DFT results

Q: What does strained cells' levels (r2SCAN, without spin-orbit coupling) give for ordered In0.25Ga0.25Al0.5Sb (No. 82) (temperature: 900, bands: hse06, carriers: electrons, doping: 19)?
A: The electrons' deformation potential is 3.2 eV.

Q: What does r²SCAN give for LiScMg6Ti2C (P3m1) (remark: the magnetic order is undecided)?
A: The magnetic moment is 0.0 μB per atom.

Task: estimate the HSE result for Li3CuH4 (No. 121).
Answer: magnetic moment 0.0 μB per atom

Q: What does r²SCAN give for Be2Mn2Al3Rh5Se16 (No. 10)?
A: The shear modulus is 39 GPa and the Young's modulus is 103 GPa.

Task: estimate the r2SCAN+D4, with independent particles result for Hf2Zr2C3Cl2 (No. 164) (gap: HSE06).
Answer: thickness for an optical density of 3 at 193 nm 80 nm, film's refractive index n at 193 nm 2.17 and film's extinction coefficient k at 193 nm 1.31

Q: What does r²SCAN give for ZnGa2GeN4 (No. 121) (temperature: 300)?
A: The lattice thermal conductivity along c at 300 K by the Boltzmann equation in r2SCAN is 91.88 W/(m K).

Q: What does r²SCAN give for PON (No. 29)?
A: The density is 2.75 g/cm³, the energy above competing phases is 237 meV/atom and the cohesive energy is 4.72 eV/atom.

Q: What does r²SCAN give for a Ti2GeO6(100) slab (No. 136)?
A: The surface energy is 1.0 J/m².

Task: estimate the r²SCAN result for Rb2Mo3O9(SeO3) (No. 159).
Answer: magnetic moment 0.0 μB per atom

Task: estimate the Boltzmann equation in r2SCAN+rVV10 result for IrSbAs (P21/c) (temperature: 300).
Answer: mean lattice thermal conductivity at 300 K by the Boltzmann equation in r2SCAN 25.72 W/(m K), lattice thermal conductivity in its worst direction at 300 K by the Boltzmann equation in r2SCAN 24.80 W/(m K), ratio of the best direction's lattice thermal conductivity to the worst's at 300 K by the Boltzmann equation in r2SCAN 1.07, mean width of the phonons, as a share of their frequency, at 300 K by the Boltzmann equation in r2SCAN 0.25 % and share of the lattice thermal conductivity that is tunnelling between modes at 300 K by the Boltzmann equation in r2SCAN 0.34 %

Q: What does HSE give for monoclinic AlNbO4 (No. 12)?
A: The theoretical least direct gap is 5.47 eV, the density is 4.36 g/cm³ and the energy above competing phases is -32 meV/atom.

Q: What does Boltzmann equation in r2SCAN give for CdIn4P4S (R3m) (temperature: 300)?
A: The mean lattice thermal conductivity in r2SCAN at 300 K is 21.0 W/(m K), the lattice thermal conductivity in its worst direction at 300 K by the Boltzmann equation in r2SCAN is 16.65 W/(m K), the ratio of the best direction's lattice thermal conductivity to the worst's at 300 K by the Boltzmann equation in r2SCAN is 1.39, the mean width of the phonons, as a share of their frequency, at 300 K by the Boltzmann equation in r2SCAN is 0.48 % and the share of the lattice thermal conductivity that is tunnelling between modes at 300 K by the Boltzmann equation in r2SCAN is 0.36 %.

Task: estimate the r2SCAN+rVV10 result for KMgHF2 (No. 123).
Answer: formation energy -2.5 eV per atom

Task: estimate the Boltzmann equation in r2SCAN+U result for Cs3NiO3 (No. 2) (temperature: 300).
Answer: mean width of the phonons, as a share of their frequency, at 300 K by the Boltzmann equation in r2SCAN+U 6.14 % and share of the lattice thermal conductivity that is tunnelling between modes at 300 K by the Boltzmann equation in r2SCAN+U 26.68 %

Task: estimate the HSE result for Zn2In2RhVO9 (No. 8).
Answer: volume 11 Å³ per atom

Q: What does r²SCAN give for ScZr2C3 (No. 164)?
A: The phonon-limited resistivity at 300 K along the best direction in r2SCAN is 9.23 μΩ cm, the ratio of the highest to the lowest resistivity by direction in r2SCAN is 1.41, the phonon-limited resistivity at 77 K by Ziman's formula in r2SCAN is 0.42 μΩ cm, the rise of the phonon-limited resistivity with temperature at 300 K is 0.507 % per K, the Drude lifetime of the electrons at 300 K in r2SCAN is 19.7 fs and the plasma energy in r2SCAN is 4.93 eV.

Task: estimate the r²SCAN result for Ba4Y3AgAl4O15 (No. 36).
Answer: lattice thermal conductivity in its best direction at 300 K by the Boltzmann equation in r2SCAN 1.23 W/(m K)

Task: estimate the revTPSS result for Ge7AsTe6 (No. 148).
Answer: volume 25 Å³ per atom

Q: What does r2SCAN+U give for Mo2O3 (No. 167) (temperature: 300) (remark: without scattering by spins)?
A: The lattice thermal conductivity in its best direction at 300 K by the Boltzmann equation in r2SCAN+U is 41.09 W/(m K), the mean lattice thermal conductivity with one isotope of each element at 300 K by the Boltzmann equation in r2SCAN+U is 31.39 W/(m K), the lattice thermal conductivity along a at 300 K by the Boltzmann equation in r2SCAN+U is 24.42 W/(m K), the lattice thermal conductivity along b at 300 K by the Boltzmann equation in r2SCAN+U is 24.42 W/(m K) and the lattice thermal conductivity along c at 300 K by the Boltzmann equation in r2SCAN+U is 41.09 W/(m K).

Q: What does r²SCAN give for In6Ga (Pbcm)?
A: The mean ε2 of the transitions between bands from 800 to 2500 nm is 110.5, the mean absorption of a small sphere in water from 700 to 1350 nm is 1.1 μm² per μm³ and the mean absorption of a small sphere in water from 400 to 700 nm is 4.1 μm² per μm³.

Q: What does r²SCAN give for Pa4Ru7As6 (Im-3m)?
A: The bulk modulus is 196 GPa.

Task: estimate the Boltzmann equation in PET-MAD, on a structure that the potential relaxed and DFT didn't result for Cu2CdO4 (I41/a) (temperature: 300).
Answer: mean lattice thermal conductivity at 300 K by the Boltzmann equation in a learned potential 8.22 W/(m K), lattice thermal conductivity in its best direction at 300 K by the Boltzmann equation in a learned potential 8.50 W/(m K), lattice thermal conductivity in its worst direction at 300 K by the Boltzmann equation in a learned potential 8.08 W/(m K), ratio of the best direction's lattice thermal conductivity to the worst's at 300 K by the Boltzmann equation in a learned potential 1.05, mean lattice thermal conductivity with one isotope of each element at 300 K by the Boltzmann equation in a learned potential 8.32 W/(m K) and mean width of the phonons, as a share of their frequency, at 300 K by the Boltzmann equation in a learned potential 1.64 %

Q: What does r2SCAN+U with independent particles and r2SCAN+U's gap give for RhVO4 (No. 109)?
A: The spread of the onset of absorption between polarisations is 0.12 eV, the electronic permittivity by independent particles is 16.76, the absorption coefficient at 589 nm is 33.66 per μm and the limiting solar efficiency of a film 50 nm thick is 6.2 %.

Q: What does r2SCAN+D4 give for PtGa2V2Te7 (P3m1)?
A: The magnetic moment is 0.0 μB per atom.